Computed values

FeNi2 (space group P-62m), (10-10) surface, 17.6 Å film | HSE12 (remark: doubtful: the cells may be in different spin or electronic states, so their differences needn't come from the stated change) | work function φ 4.3 eV